Q: What does r2SCAN+rVV10 give for the C15 ScAl2(1 1 0) surface (space group Fd-3m, No. 227)?
A: The WF is 4.21 eV.